Relaxed structures from a DFT study of Mo substituting for Si at the (131) twin boundary in C54 TiSi2

They can include metastable forms and reference structures, such as a clean host or a free molecule. Learned potentials proposed many of the starting structures, and made any amorphous part.

A slab (MoSi95Ti48), relaxed in r2SCAN with the first 24 atoms held:
144
Lattice="6.2638 7.4844 0 -3.5063 7.4844 0 0 0 38.73" pbc="T T F"
Si 1.315 4.378 17.936
Si 2.694 11.862 17.936
Ti 0.093 6.913 18.009
Ti 4.978 6.913 18.009
Si -1.007 9.375 18.069
Si 3.877 9.375 18.069
Si -2.359 6.437 18.291
Si 2.526 6.437 18.291
Si 0.026 1.689 18.4
Si 1.405 9.173 18.4
Ti -1.11 4.064 18.481
Ti 0.269 11.548 18.481
Ti 1.395 2.971 20.236
Si 0.334 5.364 20.227
Ti 2.774 10.455 20.236
Si 1.713 12.848 20.227
Si -0.907 8.068 20.274
Si 3.978 8.069 20.274
Si 0.205 0.783 20.758
Ti -2.143 5.876 20.789
Ti 2.742 5.876 20.789
Si 1.584 8.267 20.758
Si -1.062 3.403 20.951
Si 0.317 10.887 20.951
Si 2.365 8.877 6.309
Si 1.039 1.995 6.451
Ti 0.055 4.587 6.525
Si -1.338 7.035 6.466
Ti 1.547 11.59 6.561
Si 2.506 4.042 6.938
Mo 3.418 6.47 6.929
Si 2.467 14.18 6.917
Si 1.008 6.933 6.961
Ti 4.856 9.13 7.034
Ti -0.03 9.193 7.168
Si 3.956 11.589 7.185
Si -1.182 5.627 8.684
Ti -2.402 8.025 8.734
Si -0.037 3.024 8.764
Ti 2.454 7.998 8.878
Si 1.34 10.422 8.909
Si 3.703 5.375 9.037
Ti 1.228 5.197 9.25
Si 4.952 7.587 9.248
Si 3.781 10.137 9.278
Si -1.139 10.207 9.309
Ti 2.643 12.607 9.28
Si 0.018 7.652 9.408
Si -0.048 1.521 11.002
Ti -1.219 3.986 11.049
Si 2.47 6.438 11.146
Si -2.402 6.471 11.075
Si 1.319 8.987 11.108
Ti 0.162 11.437 11.129
Si 0.038 6.123 11.615
Si 4.933 6.114 11.601
Ti 3.781 8.579 11.617
Si 1.206 3.591 11.661
Ti -1.124 8.604 11.659
Si 2.617 11.073 11.657
Si 2.492 4.989 13.328
Ti 6.202 7.47 13.34
Si 3.872 12.485 13.299
Ti 1.314 7.451 13.379
Si 0.15 9.925 13.425
Si 5.04 9.94 13.371
Si 1.215 2.117 13.899
Ti 0.049 4.597 13.927
Si 2.599 9.585 13.893
Ti 1.437 12.07 13.935
Si -1.131 7.076 13.969
Si 3.767 7.067 13.97
Ti 2.492 3.458 15.636
Si 0.143 8.461 15.644
Si 5.032 8.471 15.625
Ti 3.87 10.948 15.615
Si 1.336 5.945 15.667
Si 2.718 13.439 15.651
Si 0.043 3.075 16.222
Si -1.096 5.592 16.162
Si 3.792 5.589 16.157
Si 1.428 10.559 16.224
Ti -2.293 8.089 16.258
Ti 2.596 8.085 16.25
Ti 0.247 6.984 22.455
Ti 5.132 6.984 22.455
Si -0.93 9.443 22.5
Si 3.954 9.444 22.5
Si 1.446 4.513 22.565
Si 2.825 11.997 22.566
Ti 0.142 2.383 23.06
Si -1.002 4.841 23.062
Si 3.883 4.841 23.062
Si -2.202 7.376 23.123
Si 2.683 7.376 23.123
Ti 1.52 9.868 23.062
Ti 2.594 3.526 24.824
Si 1.421 5.994 24.793
Si 0.265 8.53 24.842
Si 5.15 8.53 24.842
Ti 3.972 11.01 24.824
Si 2.8 13.478 24.792
Si -2.18 8.864 25.34
Si 2.705 8.864 25.34
Si 0.153 3.91 25.412
Ti -1.021 6.393 25.377
Ti 3.863 6.394 25.377
Si 1.531 11.394 25.412
Si -1.116 2.518 27.073
Si -2.293 5.047 27.126
Si 2.592 5.047 27.125
Ti -3.457 7.523 27.083
Ti 1.428 7.523 27.083
Si 0.263 10.002 27.073
Si 0.148 5.388 27.643
Si 1.527 12.873 27.643
Ti 1.329 2.905 27.66
Si -1.017 7.915 27.689
Si 3.868 7.915 27.689
Ti 2.707 10.39 27.66
Si 0.065 1.583 29.442
Ti -1.116 4.065 29.436
Si -2.295 6.533 29.371
Si 2.59 6.533 29.371
Si 1.444 9.067 29.442
Ti 0.263 11.55 29.436
Ti 0.144 6.907 29.941
Ti 5.029 6.907 29.941
Si -0.979 9.385 29.921
Si 3.905 9.385 29.92
Si 1.331 4.483 30.04
Si 2.71 11.967 30.04
Si 0.065 2.946 31.633
Ti -2.279 8.081 31.645
Ti 2.606 8.081 31.645
Si 1.444 10.43 31.634
Si -1.158 5.634 31.719
Si 3.727 5.634 31.719
Ti 2.522 3.411 32.198
Si 1.284 5.927 32.206
Si 0.14 8.349 32.239
Si 5.025 8.349 32.239
Ti 3.901 10.896 32.198
Si 2.663 13.411 32.206

A slab (MoSi95Ti48), relaxed in r2SCAN with the first 24 atoms held:
144
Lattice="6.2638 7.4844 0 -3.5063 7.4844 0 0 0 38.73" pbc="T T F"
Si 1.315 4.378 17.936
Si 2.694 11.862 17.936
Ti 0.093 6.913 18.009
Ti 4.978 6.913 18.009
Si -1.007 9.375 18.069
Si 3.877 9.375 18.069
Si -2.359 6.437 18.291
Si 2.526 6.437 18.291
Si 0.026 1.689 18.4
Si 1.405 9.173 18.4
Ti -1.11 4.064 18.481
Ti 0.269 11.548 18.481
Ti 1.395 2.971 20.236
Si 0.334 5.364 20.227
Ti 2.774 10.455 20.236
Si 1.713 12.848 20.227
Si -0.907 8.068 20.274
Si 3.978 8.069 20.274
Si 0.205 0.783 20.758
Ti -2.143 5.876 20.789
Ti 2.742 5.876 20.789
Si 1.584 8.267 20.758
Si -1.062 3.403 20.951
Si 0.317 10.887 20.951
Si 1.093 1.936 6.495
Ti -0.033 4.476 6.538
Si -1.267 6.989 6.533
Si 3.618 6.989 6.533
Si 2.472 9.42 6.495
Ti 1.345 11.96 6.538
Si 1.173 6.692 7.026
Si 2.552 14.176 7.026
Si 2.395 4.012 7.104
Ti 0.054 9.142 7.096
Ti 4.939 9.142 7.096
Si 3.774 11.496 7.105
Si -1.223 5.549 8.695
Si 3.662 5.549 8.695
Si -0.026 2.968 8.813
Ti -2.409 7.976 8.79
Ti 2.476 7.976 8.791
Si 1.353 10.452 8.813
Ti 1.216 5.13 9.306
Si -1.107 10.135 9.293
Si 3.778 10.135 9.293
Ti 2.595 12.615 9.306
Si 0.038 7.598 9.369
Si 4.923 7.598 9.369
Si -0.062 1.495 11.052
Ti -1.227 3.973 11.074
Si -2.403 6.454 11.095
Si 2.482 6.454 11.095
Si 1.316 8.979 11.052
Ti 0.152 11.458 11.074
Si 0.042 6.115 11.611
Si 4.927 6.115 11.611
Ti -1.122 8.592 11.649
Ti 3.763 8.591 11.649
Si 1.215 3.589 11.653
Si 2.594 11.073 11.653
Si 2.49 4.988 13.308
Si 3.869 12.472 13.308
Ti 1.314 7.462 13.361
Ti 6.199 7.462 13.361
Si 0.15 9.936 13.394
Si 5.035 9.936 13.394
Si 1.216 2.11 13.899
Ti 0.051 4.591 13.93
Si 2.595 9.594 13.899
Ti 1.43 12.076 13.93
Si -1.127 7.067 13.966
Si 3.758 7.067 13.966
Ti 2.49 3.461 15.626
Si 0.143 8.468 15.631
Si 5.028 8.467 15.632
Ti 3.869 10.945 15.626
Si 1.339 5.949 15.657
Si 2.718 13.434 15.658
Si 0.044 3.076 16.224
Si -1.095 5.59 16.16
Si 3.79 5.59 16.16
Si 1.423 10.56 16.224
Ti -2.293 8.087 16.256
Ti 2.592 8.088 16.256
Ti 0.246 6.986 22.456
Ti 5.131 6.983 22.455
Si -0.932 9.444 22.501
Si 3.955 9.442 22.497
Si 1.444 4.515 22.565
Si 2.824 11.995 22.565
Ti 0.141 2.386 23.062
Si -1.002 4.844 23.063
Si 3.882 4.839 23.059
Si -2.202 7.378 23.125
Si 2.684 7.373 23.117
Ti 1.521 9.867 23.057
Ti 2.59 3.535 24.83
Si 1.419 6.003 24.796
Si 0.265 8.54 24.849
Si 5.152 8.522 24.834
Ti 3.972 11.003 24.819
Si 2.803 13.475 24.787
Si -2.182 8.872 25.347
Si 2.706 8.854 25.332
Si 0.148 3.92 25.416
Ti -1.022 6.405 25.382
Ti 3.863 6.39 25.373
Si 1.526 11.39 25.409
Si -1.116 2.495 27.053
Si -2.285 5.034 27.113
Si 2.589 5.06 27.132
Ti -3.447 7.51 27.085
Ti 1.427 7.54 27.096
Si 0.25 10 27.078
Si 0.152 5.414 27.65
Ti 2.702 10.366 27.628
Si 1.549 12.863 27.624
Ti 1.311 2.913 27.676
Si -1.016 7.929 27.722
Si 3.869 7.9 27.691
Si 0.048 1.516 29.411
Ti -1.086 4.011 29.377
Si -2.28 6.486 29.37
Si 2.56 6.581 29.408
Ti 0.242 11.609 29.418
Si 1.43 9.262 29.631
Si 3.889 9.338 29.892
Si 2.768 11.845 29.868
Ti 5.033 6.831 29.953
Ti 0.13 7.006 30.033
Si -1.025 9.468 29.976
Si 1.289 4.535 30.106
Si 0.02 2.884 31.555
Si -1.177 5.526 31.606
Ti -2.309 8 31.666
Ti 2.573 8.159 31.695
Mo 1.373 11.154 31.791
Si 3.616 5.83 31.948
Ti 3.871 10.788 32.149
Si 1.207 6.001 32.245
Si 0.144 8.841 32.204
Ti 2.316 3.53 32.286
Si 4.997 8.166 32.3
Si 2.708 13.296 32.326

A slab (MoSi95Ti48), relaxed in r2SCAN with the first 24 atoms held:
144
Lattice="6.2638 7.4844 0 -3.5063 7.4844 0 0 0 38.73" pbc="T T F"
Si 1.315 4.378 17.936
Si 2.694 11.862 17.936
Ti 0.093 6.913 18.009
Ti 4.978 6.913 18.009
Si -1.007 9.375 18.069
Si 3.877 9.375 18.069
Si -2.359 6.437 18.291
Si 2.526 6.437 18.291
Si 0.026 1.689 18.4
Si 1.405 9.173 18.4
Ti -1.11 4.064 18.481
Ti 0.269 11.548 18.481
Ti 1.395 2.971 20.236
Si 0.334 5.364 20.227
Ti 2.774 10.455 20.236
Si 1.713 12.848 20.227
Si -0.907 8.068 20.274
Si 3.978 8.069 20.274
Si 0.205 0.783 20.758
Ti -2.143 5.876 20.789
Ti 2.742 5.876 20.789
Si 1.584 8.267 20.758
Si -1.062 3.403 20.951
Si 0.317 10.887 20.951
Si 1.092 1.936 6.495
Ti -0.034 4.476 6.538
Si -1.268 6.989 6.533
Si 3.617 6.989 6.533
Si 2.471 9.42 6.495
Ti 1.345 11.96 6.538
Si 1.172 6.691 7.025
Si 2.551 14.176 7.026
Si 2.394 4.011 7.104
Ti 0.053 9.141 7.095
Ti 4.938 9.141 7.095
Si 3.773 11.495 7.104
Si -1.223 5.549 8.694
Si 3.662 5.548 8.694
Si -0.027 2.968 8.812
Ti -2.409 7.976 8.79
Ti 2.476 7.976 8.79
Si 1.352 10.452 8.812
Ti 1.215 5.13 9.305
Si -1.108 10.135 9.293
Si 3.777 10.134 9.293
Ti 2.594 12.614 9.306
Si 0.037 7.598 9.369
Si 4.922 7.598 9.369
Si -0.063 1.495 11.051
Ti -1.228 3.973 11.073
Si -2.404 6.454 11.095
Si 2.481 6.454 11.095
Si 1.316 8.979 11.051
Ti 0.151 11.457 11.073
Si 0.041 6.115 11.611
Si 4.926 6.115 11.611
Ti -1.123 8.591 11.649
Ti 3.762 8.591 11.649
Si 1.215 3.588 11.653
Si 2.593 11.073 11.653
Si 2.489 4.987 13.308
Si 3.868 12.472 13.308
Ti 1.314 7.462 13.361
Ti 6.199 7.462 13.361
Si 0.149 9.935 13.394
Si 5.034 9.935 13.394
Si 1.216 2.11 13.898
Ti 0.05 4.591 13.93
Si 2.594 9.594 13.899
Ti 1.429 12.076 13.93
Si -1.128 7.067 13.966
Si 3.757 7.067 13.966
Ti 2.49 3.461 15.626
Si 0.142 8.467 15.631
Si 5.027 8.467 15.631
Ti 3.869 10.945 15.626
Si 1.339 5.949 15.657
Si 2.717 13.433 15.658
Si 0.044 3.076 16.224
Si -1.095 5.591 16.16
Si 3.79 5.59 16.16
Si 1.422 10.56 16.224
Ti -2.293 8.087 16.256
Ti 2.592 8.087 16.256
Ti 0.246 6.983 22.456
Ti 5.13 6.985 22.457
Si -0.932 9.442 22.494
Si 3.954 9.444 22.501
Si 1.444 4.512 22.563
Si 2.824 11.998 22.566
Ti 0.141 2.383 23.063
Si -1.005 4.84 23.06
Si 3.881 4.842 23.062
Si -2.203 7.374 23.122
Si 2.682 7.378 23.123
Ti 1.52 9.869 23.061
Ti 2.595 3.521 24.823
Si 1.422 5.993 24.789
Si 0.266 8.521 24.831
Si 5.144 8.535 24.847
Ti 3.971 11.013 24.825
Si 2.798 13.482 24.798
Si -2.18 8.858 25.33
Si 2.698 8.87 25.349
Si 0.152 3.912 25.41
Ti -1.02 6.388 25.374
Ti 3.86 6.398 25.379
Si 1.53 11.398 25.412
Si -1.124 2.522 27.073
Si -2.289 5.055 27.134
Si 2.588 5.063 27.132
Ti -3.451 7.534 27.091
Ti 1.429 7.511 27.085
Si 0.272 9.993 27.064
Ti 1.333 2.905 27.633
Si 0.146 5.379 27.644
Si 1.537 12.882 27.632
Si -1.007 7.907 27.667
Si 3.856 7.915 27.697
Ti 2.703 10.407 27.689
Si 0.087 1.618 29.429
Si -2.27 6.542 29.372
Ti 0.252 11.511 29.369
Ti -1.157 4.074 29.461
Si 2.616 6.461 29.473
Si 1.464 9.054 29.451
Ti 5.067 6.933 29.927
Si -0.959 9.379 29.886
Si 3.916 9.373 29.922
Si 1.321 4.424 30.009
Ti 0.16 6.899 29.967
Si 2.65 12.008 30.099
Si 0.023 2.923 31.609
Ti -2.212 8.143 31.62
Ti 2.628 8.051 31.641
Si 1.417 10.434 31.708
Mo 4.059 5.477 31.767
Si -1.075 5.619 31.782
Si 1.449 5.84 32.121
Ti 2.469 3.329 32.17
Ti 3.888 10.881 32.189
Si 5.018 8.199 32.285
Si 0.18 8.357 32.253
Si 2.846 13.584 32.327

A slab (MoSi95Ti48), relaxed in r2SCAN with the first 24 atoms held:
144
Lattice="6.2638 7.4844 0 -3.5063 7.4844 0 0 0 38.73" pbc="T T F"
Si 1.315 4.378 17.936
Si 2.694 11.862 17.936
Ti 0.093 6.913 18.009
Ti 4.978 6.913 18.009
Si -1.007 9.375 18.069
Si 3.877 9.375 18.069
Si -2.359 6.437 18.291
Si 2.526 6.437 18.291
Si 0.026 1.689 18.4
Si 1.405 9.173 18.4
Ti -1.11 4.064 18.481
Ti 0.269 11.548 18.481
Ti 1.395 2.971 20.236
Si 0.334 5.364 20.227
Ti 2.774 10.455 20.236
Si 1.713 12.848 20.227
Si -0.907 8.068 20.274
Si 3.978 8.069 20.274
Si 0.205 0.783 20.758
Ti -2.143 5.876 20.789
Ti 2.742 5.876 20.789
Si 1.584 8.267 20.758
Si -1.062 3.403 20.951
Si 0.317 10.887 20.951
Si 1.093 1.936 6.496
Ti -0.034 4.476 6.54
Si -1.267 6.99 6.534
Si 3.618 6.989 6.534
Si 2.472 9.42 6.496
Ti 1.345 11.96 6.54
Si 1.173 6.692 7.027
Si 2.552 14.176 7.027
Si 2.394 4.012 7.106
Ti 0.053 9.142 7.097
Ti 4.938 9.142 7.097
Si 3.773 11.496 7.106
Si -1.223 5.549 8.696
Si 3.662 5.549 8.696
Si -0.027 2.968 8.814
Ti -2.409 7.976 8.792
Ti 2.476 7.976 8.792
Si 1.352 10.453 8.814
Ti 1.215 5.13 9.307
Si -1.108 10.135 9.294
Si 3.777 10.135 9.294
Ti 2.594 12.615 9.307
Si 0.037 7.598 9.37
Si 4.922 7.598 9.37
Si -0.063 1.495 11.053
Ti -1.227 3.973 11.075
Si -2.404 6.454 11.097
Si 2.481 6.454 11.096
Si 1.316 8.979 11.053
Ti 0.152 11.458 11.075
Si 0.042 6.115 11.612
Si 4.927 6.115 11.612
Ti -1.122 8.592 11.65
Si 1.215 3.589 11.654
Ti 3.763 8.592 11.65
Si 2.594 11.073 11.654
Si 2.49 4.988 13.309
Si 3.868 12.472 13.309
Ti 1.314 7.462 13.362
Ti 6.199 7.462 13.362
Si 0.15 9.936 13.395
Si 5.035 9.936 13.395
Si 1.216 2.11 13.899
Ti 0.05 4.591 13.931
Si 2.595 9.594 13.899
Ti 1.429 12.076 13.931
Si -1.127 7.067 13.967
Si 3.757 7.067 13.967
Ti 2.49 3.461 15.627
Si 0.143 8.467 15.632
Si 5.028 8.467 15.632
Ti 3.869 10.945 15.627
Si 1.339 5.949 15.658
Si 2.718 13.433 15.658
Si 0.044 3.076 16.224
Si -1.095 5.591 16.16
Si 3.79 5.591 16.16
Si 1.423 10.56 16.224
Ti -2.293 8.087 16.256
Ti 2.592 8.087 16.256
Ti 0.249 6.98 22.456
Ti 5.13 6.983 22.452
Si -0.929 9.439 22.496
Si 3.953 9.443 22.498
Si 1.446 4.511 22.569
Si 2.821 12 22.565
Ti 0.141 2.38 23.058
Si -1.004 4.838 23.056
Si 3.882 4.842 23.063
Si -2.2 7.37 23.109
Si 2.684 7.375 23.124
Ti 1.52 9.87 23.062
Ti 2.595 3.53 24.833
Si 1.423 5.994 24.776
Si 0.269 8.525 24.835
Si 5.148 8.531 24.844
Ti 3.969 11.017 24.821
Si 2.8 13.495 24.793
Si -2.178 8.852 25.313
Si 2.704 8.869 25.341
Si 0.143 3.931 25.412
Ti -1.014 6.392 25.377
Ti 3.854 6.395 25.392
Si 1.535 11.405 25.415
Si -1.14 2.512 27.044
Si 0.293 9.971 27.044
Si -2.275 5.05 27.129
Ti 1.438 7.503 27.068
Ti -3.445 7.55 27.101
Si 2.588 5.039 27.183
Ti 1.338 2.851 27.586
Si 1.548 12.906 27.636
Si 0.158 5.37 27.704
Si -0.995 7.899 27.712
Si 3.866 7.909 27.716
Ti 2.71 10.394 27.675
Ti -1.204 4.047 29.433
Si -2.301 6.512 29.361
Si 2.599 6.492 29.404
Si 1.449 9.033 29.417
Ti 0.337 11.529 29.38
Si 0.057 1.67 29.471
Mo 1.356 4.247 29.886
Si -0.96 9.363 29.93
Ti 0.129 6.91 29.979
Ti 5.054 6.94 29.979
Si 3.875 9.368 29.962
Si 2.697 11.987 30.089
Si 3.704 5.56 31.641
Ti -2.324 8.047 31.649
Si 1.409 10.422 31.594
Si -1.185 5.56 31.732
Ti 2.559 8.041 31.675
Si -0.032 3.016 31.761
Si 1.267 5.765 32.072
Ti 2.446 3.382 32.181
Si 0.083 8.442 32.224
Si 4.988 8.421 32.238
Si 2.654 13.39 32.244
Ti 3.802 10.892 32.26

A slab (MoSi95Ti48), relaxed in r2SCAN with the first 24 atoms held:
144
Lattice="6.2638 7.4844 0 -3.5063 7.4844 0 0 0 38.73" pbc="T T F"
Si 1.315 4.378 17.936
Si 2.694 11.862 17.936
Ti 0.093 6.913 18.009
Ti 4.978 6.913 18.009
Si -1.007 9.375 18.069
Si 3.877 9.375 18.069
Si -2.359 6.437 18.291
Si 2.526 6.437 18.291
Si 0.026 1.689 18.4
Si 1.405 9.173 18.4
Ti -1.11 4.064 18.481
Ti 0.269 11.548 18.481
Ti 1.395 2.971 20.236
Si 0.334 5.364 20.227
Ti 2.774 10.455 20.236
Si 1.713 12.848 20.227
Si -0.907 8.068 20.274
Si 3.978 8.069 20.274
Si 0.205 0.783 20.758
Ti -2.143 5.876 20.789
Ti 2.742 5.876 20.789
Si 1.584 8.267 20.758
Si -1.062 3.403 20.951
Si 0.317 10.887 20.951
Si 1.095 1.935 6.496
Ti -0.031 4.475 6.539
Si -1.265 6.988 6.534
Si 3.62 6.988 6.534
Si 2.474 9.419 6.496
Ti 1.347 11.959 6.539
Si 1.175 6.69 7.026
Si 2.554 14.175 7.026
Si 2.397 4.01 7.105
Ti 0.056 9.14 7.096
Ti 4.941 9.14 7.096
Si 3.776 11.495 7.105
Si -1.221 5.547 8.695
Si 3.664 5.548 8.695
Si -0.025 2.967 8.814
Ti -2.407 7.975 8.791
Ti 2.478 7.975 8.791
Si 1.354 10.451 8.814
Ti 1.218 5.129 9.307
Si -1.106 10.134 9.294
Si 3.779 10.134 9.293
Ti 2.596 12.614 9.307
Si 0.04 7.597 9.37
Si 4.925 7.597 9.37
Si -0.061 1.494 11.053
Ti -1.226 3.972 11.075
Si -2.402 6.453 11.096
Si 2.483 6.453 11.096
Si 1.318 8.978 11.052
Ti 0.153 11.457 11.075
Si 0.043 6.114 11.612
Si 4.928 6.114 11.612
Ti -1.12 8.591 11.65
Ti 3.765 8.591 11.65
Si 1.217 3.588 11.654
Si 2.595 11.072 11.654
Si 2.491 4.987 13.309
Si 3.869 12.471 13.309
Ti 1.315 7.461 13.362
Ti 6.2 7.462 13.362
Si 0.151 9.935 13.395
Si 5.036 9.935 13.395
Si 1.217 2.11 13.899
Ti 0.051 4.591 13.931
Si 2.596 9.594 13.899
Ti 1.43 12.075 13.931
Si -1.126 7.067 13.967
Si 3.759 7.066 13.967
Ti 2.491 3.46 15.627
Si 0.143 8.467 15.632
Si 5.028 8.466 15.632
Ti 3.869 10.945 15.627
Si 1.339 5.949 15.658
Si 2.718 13.433 15.658
Si 0.044 3.075 16.224
Si -1.094 5.59 16.159
Si 3.79 5.59 16.16
Si 1.423 10.56 16.224
Ti -2.293 8.087 16.256
Ti 2.592 8.087 16.256
Ti 0.246 6.986 22.459
Ti 5.129 6.98 22.454
Si -0.931 9.44 22.494
Si 3.954 9.439 22.498
Si 1.448 4.512 22.565
Si 2.824 11.992 22.562
Ti 0.142 2.384 23.06
Si -1.003 4.842 23.064
Si 3.882 4.839 23.057
Si -2.203 7.373 23.124
Si 2.68 7.372 23.125
Ti 1.518 9.865 23.06
Ti 2.596 3.531 24.823
Si 1.421 5.989 24.819
Si 0.276 8.527 24.846
Si 5.16 8.519 24.831
Ti 3.977 11.003 24.823
Si 2.802 13.465 24.789
Si -2.172 8.87 25.328
Si 2.718 8.861 25.343
Si 0.153 3.904 25.409
Ti -1.023 6.391 25.378
Ti 3.866 6.376 25.358
Si 1.533 11.382 25.4
Si -1.123 2.495 27.067
Si -2.3 5.027 27.109
Ti -3.433 7.512 27.057
Ti 1.427 7.551 27.097
Si 0.25 10.018 27.085
Si 2.59 5.126 27.234
Si 3.907 7.867 27.649
Si 1.503 12.886 27.647
Ti 1.319 2.915 27.653
Si 0.153 5.393 27.692
Si -1.026 7.927 27.688
Ti 2.697 10.385 27.663
Si -2.314 6.487 29.312
Si 0.05 1.567 29.41
Ti -1.175 4 29.414
Ti 0.241 11.516 29.431
Si 1.38 9.053 29.46
Mo 2.552 6.682 29.553
Ti 5.08 6.884 29.929
Si 3.881 9.275 29.919
Si -1.037 9.387 29.937
Si 1.279 4.447 29.987
Ti 0.039 6.895 29.979
Si 2.686 11.962 30.041
Si 0.033 2.929 31.638
Ti -2.315 8.029 31.639
Si 1.398 10.419 31.622
Si -1.193 5.546 31.706
Si 3.721 5.626 31.71
Ti 2.571 8.092 31.743
Si 1.312 5.882 32.067
Ti 2.469 3.396 32.205
Ti 3.866 10.85 32.186
Si 2.627 13.355 32.219
Si 5.027 8.304 32.272
Si 0.069 8.425 32.276

A slab (MoSi95Ti48), relaxed in r2SCAN with the first 24 atoms held:
144
Lattice="6.2638 7.4844 0 -3.5063 7.4844 0 0 0 38.73" pbc="T T F"
Si 1.315 4.378 17.936
Si 2.694 11.862 17.936
Ti 0.093 6.913 18.009
Ti 4.978 6.913 18.009
Si -1.007 9.375 18.069
Si 3.877 9.375 18.069
Si -2.359 6.437 18.291
Si 2.526 6.437 18.291
Si 0.026 1.689 18.4
Si 1.405 9.173 18.4
Ti -1.11 4.064 18.481
Ti 0.269 11.548 18.481
Ti 1.395 2.971 20.236
Si 0.334 5.364 20.227
Ti 2.774 10.455 20.236
Si 1.713 12.848 20.227
Si -0.907 8.068 20.274
Si 3.978 8.069 20.274
Si 0.205 0.783 20.758
Ti -2.143 5.876 20.789
Ti 2.742 5.876 20.789
Si 1.584 8.267 20.758
Si -1.062 3.403 20.951
Si 0.317 10.887 20.951
Si 1.093 1.937 6.497
Ti -0.034 4.477 6.538
Si -1.266 6.991 6.535
Si 3.618 6.991 6.535
Si 2.472 9.421 6.497
Ti 1.345 11.961 6.538
Si 1.173 6.693 7.026
Si 2.552 14.177 7.027
Si 2.394 4.013 7.105
Ti 0.054 9.143 7.096
Ti 4.939 9.143 7.096
Si 3.773 11.497 7.105
Si -1.223 5.55 8.695
Si 3.662 5.55 8.695
Si -0.027 2.969 8.813
Ti -2.409 7.977 8.791
Ti 2.476 7.977 8.792
Si 1.352 10.454 8.813
Ti 1.216 5.132 9.306
Si -1.107 10.136 9.293
Si 3.778 10.136 9.293
Ti 2.594 12.616 9.306
Si 0.038 7.599 9.37
Si 4.923 7.599 9.37
Si -0.063 1.496 11.052
Ti -1.227 3.974 11.074
Si -2.403 6.455 11.096
Si 2.482 6.455 11.096
Si 1.316 8.98 11.052
Ti 0.152 11.459 11.074
Si 0.042 6.116 11.611
Si 4.927 6.116 11.611
Ti -1.122 8.592 11.649
Ti 3.763 8.592 11.649
Si 1.216 3.589 11.653
Si 2.594 11.074 11.653
Si 2.49 4.988 13.309
Si 3.869 12.473 13.308
Ti 1.314 7.462 13.361
Ti 6.199 7.462 13.361
Si 0.15 9.936 13.394
Si 5.035 9.936 13.394
Si 1.216 2.11 13.899
Ti 0.051 4.592 13.93
Si 2.595 9.595 13.899
Ti 1.429 12.076 13.931
Si -1.127 7.068 13.966
Si 3.758 7.067 13.966
Ti 2.49 3.461 15.626
Si 0.143 8.467 15.632
Si 5.028 8.467 15.632
Ti 3.869 10.946 15.626
Si 1.339 5.949 15.658
Si 2.718 13.433 15.657
Si 0.044 3.076 16.224
Si -1.095 5.59 16.16
Si 3.79 5.591 16.16
Si 1.423 10.56 16.224
Ti -2.293 8.087 16.255
Ti 2.592 8.088 16.256
Ti 0.246 6.985 22.455
Ti 5.133 6.983 22.455
Si -0.932 9.443 22.499
Si 3.957 9.443 22.5
Si 1.447 4.512 22.564
Si 2.824 11.995 22.563
Ti 0.143 2.386 23.069
Si -1.003 4.842 23.061
Si 3.885 4.841 23.058
Si -2.201 7.379 23.128
Si 2.683 7.375 23.119
Ti 1.519 9.867 23.058
Ti 2.595 3.526 24.818
Si 1.417 5.989 24.787
Si 0.267 8.528 24.836
Si 5.16 8.527 24.845
Ti 3.978 11.01 24.821
Si 2.805 13.477 24.789
Si 2.706 8.861 25.329
Si 0.156 3.905 25.428
Ti -1.019 6.394 25.385
Ti 3.862 6.39 25.365
Si -2.167 8.867 25.369
Si 1.532 11.387 25.402
Si -1.117 2.507 27.076
Si -2.283 5.04 27.117
Si 2.586 5.059 27.117
Ti -3.447 7.515 27.08
Ti 1.413 7.52 27.068
Si 0.252 10 27.102
Ti 2.714 10.386 27.643
Si 1.549 12.872 27.598
Ti 1.307 2.921 27.707
Si 0.138 5.403 27.675
Si 3.86 7.902 27.666
Si -1.013 7.987 27.837
Si 0.034 1.497 29.419
Ti -1.137 4.03 29.442
Si -2.306 6.541 29.389
Si 2.563 6.544 29.358
Si 1.383 9.062 29.369
Ti 0.284 11.576 29.367
Ti 5.004 6.864 29.925
Si 3.862 9.336 29.896
Ti 0.134 6.882 30.026
Si 2.704 11.947 30.013
Si 1.342 4.485 30.084
Mo -1.049 9.537 30.196
Si 0.079 2.846 31.597
Ti 2.531 8.075 31.638
Si 1.309 10.405 31.563
Si -1.236 5.552 31.727
Si 3.679 5.67 31.715
Ti -2.38 7.928 31.7
Si 1.261 5.844 32.224
Si 4.939 8.242 32.233
Ti 3.854 10.821 32.153
Si 2.567 13.278 32.228
Ti 2.447 3.483 32.344
Si 0.049 8.373 32.347
